compound	system	theory	remark	quadrupole coupling C_Q of ¹⁷O [MHz]
InGaZnO4 in the amorphous state	O atom (bonded to 2 Ga and 1 Zn; to 2 Ga and 2 Zn without the defect; 2.24 Å from the defect) at an O vacancy (charge +2; the missing O was bonded to 2 Ga and 1 Zn; nearest metals Zn at 1.8 Å, Ga at 2.2 Å, Ga at 2.3 Å, Zn at 2.9 Å and Zn at 3.4 Å)	HSE06 on r2SCAN geometries	such values missed their lab check; a learned potential made the glass	5.49